Computed values

Cu₃Ga₂(SeO₃)₆ in P2₁/c
functional: r²SCAN shifted to the HSE06 gap
photon energy at which the direct absorption coefficient reaches 1 μm⁻¹: 3.39 eV
theoretical energy difference ΔE (absorption onset minus band gap): 0.03 eV
photon energy at which the direct absorption coefficient reaches 10 μm⁻¹: 3.44 eV
direct absorption coefficient at 589 nm: 0.00 per μm
ideal solar cell efficiency for a 0.5 μm thick absorber with direct absorption only: 1.6 %

CsRbCaBr₄ in I4mm
functional: r²SCAN+rVV10 shifted to the HSE06 gap
photon energy at which the direct absorption coefficient reaches 1 μm⁻¹: 5.63 eV
theoretical energy difference ΔE (absorption onset minus band gap): 0.17 eV
photon energy at which the direct absorption coefficient reaches 10 μm⁻¹: 6.38 eV
direct absorption coefficient at 589 nm: 0.00 per μm
ideal solar cell efficiency for a 0.5 μm thick absorber with direct absorption only: 0.0 %

Pu₂BrCl₅ in Pm
functional: r²SCAN+rVV10 shifted to the HSE06 gap
photon energy at which the direct absorption coefficient reaches 1 μm⁻¹: 3.32 eV
theoretical energy difference ΔE (absorption onset minus band gap): 0.02 eV
photon energy at which the direct absorption coefficient reaches 10 μm⁻¹: 5.17 eV
direct absorption coefficient at 589 nm: 0.00 per μm
ideal solar cell efficiency for a 0.5 μm thick absorber with direct absorption only: 1.7 %

Mg₃CdCl₈ in R3̄m
functional: r²SCAN+rVV10 shifted to the HSE06 gap
photon energy at which the direct absorption coefficient reaches 1 μm⁻¹: 5.92 eV
theoretical energy difference ΔE (absorption onset minus band gap): 0.30 eV
photon energy at which the direct absorption coefficient reaches 10 μm⁻¹: 6.84 eV
direct absorption coefficient at 589 nm: 0.00 per μm
ideal solar cell efficiency for a 0.5 μm thick absorber with direct absorption only: 0.0 %

NaBBr₃ in P2₁/c
functional: r²SCAN+rVV10 shifted to the HSE06 gap
photon energy at which the direct absorption coefficient reaches 1 μm⁻¹: 5.81 eV
theoretical energy difference ΔE (absorption onset minus band gap): 0.22 eV
photon energy at which the direct absorption coefficient reaches 10 μm⁻¹: 6.04 eV
direct absorption coefficient at 589 nm: 0.00 per μm
ideal solar cell efficiency for a 0.5 μm thick absorber with direct absorption only: 0.0 %

CuIn₂F₈ in C2/m
functional: r²SCAN shifted to the HSE06 gap
photon energy at which the direct absorption coefficient reaches 1 μm⁻¹: 4.75 eV
theoretical energy difference ΔE (absorption onset minus band gap): 0.27 eV
photon energy at which the direct absorption coefficient reaches 10 μm⁻¹: 4.84 eV
direct absorption coefficient at 589 nm: 0.00 per μm
ideal solar cell efficiency for a 0.5 μm thick absorber with direct absorption only: 0.0 %

BaCaCoO₄ in P2₁/m
functional: r²SCAN+U shifted to the HSE06 gap
photon energy at which the direct absorption coefficient reaches 1 μm⁻¹: 3.29 eV
theoretical energy difference ΔE (absorption onset minus band gap): 0.04 eV
photon energy at which the direct absorption coefficient reaches 10 μm⁻¹: 3.74 eV
direct absorption coefficient at 589 nm: 0.00 per μm
ideal solar cell efficiency for a 0.5 μm thick absorber with direct absorption only: 2.3 %

Bi3InTa4O16 in P1
functional: r²SCAN shifted to the HSE06 gap
photon energy at which the direct absorption coefficient reaches 1 μm⁻¹: 4.33 eV
theoretical energy difference ΔE (absorption onset minus band gap): 0.16 eV
photon energy at which the direct absorption coefficient reaches 10 μm⁻¹: 4.78 eV
direct absorption coefficient at 589 nm: 0.00 per μm
ideal solar cell efficiency for a 0.5 μm thick absorber with direct absorption only: 0.0 %

MgCoAs₂O₇ in P2₁/c
functional: r²SCAN+U shifted to the HSE06 gap
photon energy at which the direct absorption coefficient reaches 1 μm⁻¹: 4.54 eV
theoretical energy difference ΔE (absorption onset minus band gap): 0.53 eV
photon energy at which the direct absorption coefficient reaches 10 μm⁻¹: 5.70 eV
direct absorption coefficient at 589 nm: 0.00 per μm
ideal solar cell efficiency for a 0.5 μm thick absorber with direct absorption only: 0.0 %

CsRbGd2O4 in P-6m2
functional: r²SCAN shifted to the HSE06 gap
photon energy at which the direct absorption coefficient reaches 1 μm⁻¹: 4.66 eV
theoretical energy difference ΔE (absorption onset minus band gap): 0.22 eV
photon energy at which the direct absorption coefficient reaches 10 μm⁻¹: 5.55 eV
direct absorption coefficient at 589 nm: 0.00 per μm
ideal solar cell efficiency for a 0.5 μm thick absorber with direct absorption only: 0.0 %

KMg₃AlSi₃O₁₀(OH)₂ in P1
functional: r²SCAN shifted to the HSE06 gap
photon energy at which the direct absorption coefficient reaches 1 μm⁻¹: 6.23 eV
theoretical energy difference ΔE (absorption onset minus band gap): 0.10 eV
photon energy at which the direct absorption coefficient reaches 10 μm⁻¹: 8.64 eV
direct absorption coefficient at 589 nm: 0.00 per μm
ideal solar cell efficiency for a 0.5 μm thick absorber with direct absorption only: 0.0 %

K₆Be₄O(CO₃)₆ in R3̄
functional: r²SCAN shifted to the HSE06 gap
photon energy at which the direct absorption coefficient reaches 1 μm⁻¹: 7.57 eV
theoretical energy difference ΔE (absorption onset minus band gap): 0.90 eV
photon energy at which the direct absorption coefficient reaches 10 μm⁻¹: 8.19 eV
direct absorption coefficient at 589 nm: 0.00 per μm
ideal solar cell efficiency for a 0.5 μm thick absorber with direct absorption only: 0.0 %

Na₂SrBr₄ in Imma
functional: r²SCAN+rVV10 shifted to the HSE06 gap
photon energy at which the direct absorption coefficient reaches 1 μm⁻¹: 5.57 eV
theoretical energy difference ΔE (absorption onset minus band gap): 0.09 eV
photon energy at which the direct absorption coefficient reaches 10 μm⁻¹: 6.36 eV
direct absorption coefficient at 589 nm: 0.00 per μm
ideal solar cell efficiency for a 0.5 μm thick absorber with direct absorption only: 0.0 %

La₃Mg₂TaO₉ in P2₁/c
functional: r²SCAN shifted to the HSE06 gap
photon energy at which the direct absorption coefficient reaches 1 μm⁻¹: 5.60 eV
theoretical energy difference ΔE (absorption onset minus band gap): 0.30 eV
photon energy at which the direct absorption coefficient reaches 10 μm⁻¹: 5.95 eV
direct absorption coefficient at 589 nm: 0.00 per μm
ideal solar cell efficiency for a 0.5 μm thick absorber with direct absorption only: 0.0 %

KTl₄I₅ in Immm
functional: r²SCAN+rVV10 shifted to the HSE06 gap
photon energy at which the direct absorption coefficient reaches 1 μm⁻¹: 3.01 eV
theoretical energy difference ΔE (absorption onset minus band gap): 0.08 eV
photon energy at which the direct absorption coefficient reaches 10 μm⁻¹: 3.65 eV
direct absorption coefficient at 589 nm: 0.00 per μm
ideal solar cell efficiency for a 0.5 μm thick absorber with direct absorption only: 4.4 %

KFeMo2O8 in P-3m1
functional: r²SCAN+U shifted to the HSE06 gap
photon energy at which the direct absorption coefficient reaches 1 μm⁻¹: 4.03 eV
theoretical energy difference ΔE (absorption onset minus band gap): 0.15 eV
photon energy at which the direct absorption coefficient reaches 10 μm⁻¹: 4.28 eV
direct absorption coefficient at 589 nm: 0.00 per μm
ideal solar cell efficiency for a 0.5 μm thick absorber with direct absorption only: 0.0 %

Ca₂Mg(NO₃)₆·12H₂O in R3̄
functional: r²SCAN+rVV10 shifted to the HSE06 gap
photon energy at which the direct absorption coefficient reaches 1 μm⁻¹: 5.83 eV
theoretical energy difference ΔE (absorption onset minus band gap): 0.00 eV
photon energy at which the direct absorption coefficient reaches 10 μm⁻¹: 6.75 eV
direct absorption coefficient at 589 nm: 0.00 per μm
ideal solar cell efficiency for a 0.5 μm thick absorber with direct absorption only: 0.0 %

Sr6CaHf(BO3)6 in R-3
functional: r²SCAN shifted to the HSE06 gap
photon energy at which the direct absorption coefficient reaches 1 μm⁻¹: 6.68 eV
theoretical energy difference ΔE (absorption onset minus band gap): 0.22 eV
photon energy at which the direct absorption coefficient reaches 10 μm⁻¹: 6.82 eV
direct absorption coefficient at 589 nm: 0.00 per μm
ideal solar cell efficiency for a 0.5 μm thick absorber with direct absorption only: 0.0 %

Cs₃Tl₂PuO₆ in C2/m
functional: r²SCAN shifted to the HSE06 gap
photon energy at which the direct absorption coefficient reaches 1 μm⁻¹: 3.16 eV
theoretical energy difference ΔE (absorption onset minus band gap): 0.19 eV
photon energy at which the direct absorption coefficient reaches 10 μm⁻¹: 3.41 eV
direct absorption coefficient at 589 nm: 0.00 per μm
ideal solar cell efficiency for a 0.5 μm thick absorber with direct absorption only: 3.1 %

C₁₂H₁₂O₆P₂Pb in C2/c
functional: r²SCAN+rVV10 shifted to the HSE06 gap
photon energy at which the direct absorption coefficient reaches 1 μm⁻¹: 5.37 eV
theoretical energy difference ΔE (absorption onset minus band gap): 0.02 eV
photon energy at which the direct absorption coefficient reaches 10 μm⁻¹: 5.39 eV
direct absorption coefficient at 589 nm: 0.00 per μm
ideal solar cell efficiency for a 0.5 μm thick absorber with direct absorption only: 0.0 %

Rb3(O2)F5 in Cc
functional: r²SCAN shifted to the HSE06 gap
photon energy at which the direct absorption coefficient reaches 1 μm⁻¹: 2.91 eV
theoretical energy difference ΔE (absorption onset minus band gap): 0.00 eV
photon energy at which the direct absorption coefficient reaches 10 μm⁻¹: 2.98 eV
direct absorption coefficient at 589 nm: 0.00 per μm
ideal solar cell efficiency for a 0.5 μm thick absorber with direct absorption only: 2.9 %

potassium tetrasilicate in P1̄
functional: r²SCAN shifted to the HSE06 gap
photon energy at which the direct absorption coefficient reaches 1 μm⁻¹: 6.61 eV
theoretical energy difference ΔE (absorption onset minus band gap): 0.34 eV
photon energy at which the direct absorption coefficient reaches 10 μm⁻¹: 8.81 eV
direct absorption coefficient at 589 nm: 0.00 per μm
ideal solar cell efficiency for a 0.5 μm thick absorber with direct absorption only: 0.0 %

Rb6AgCl5 in C2/m
functional: r²SCAN+rVV10 shifted to the HSE06 gap
photon energy at which the direct absorption coefficient reaches 1 μm⁻¹: 3.36 eV
theoretical energy difference ΔE (absorption onset minus band gap): 0.05 eV
photon energy at which the direct absorption coefficient reaches 10 μm⁻¹: 3.44 eV
direct absorption coefficient at 589 nm: 0.00 per μm
ideal solar cell efficiency for a 0.5 μm thick absorber with direct absorption only: 1.9 %

Cs2V2O5 in C2/m
functional: r²SCAN+U shifted to the HSE06 gap
photon energy at which the direct absorption coefficient reaches 1 μm⁻¹: 3.32 eV
theoretical energy difference ΔE (absorption onset minus band gap): 0.14 eV
photon energy at which the direct absorption coefficient reaches 10 μm⁻¹: 3.42 eV
direct absorption coefficient at 589 nm: 0.00 per μm
ideal solar cell efficiency for a 0.5 μm thick absorber with direct absorption only: 2.0 %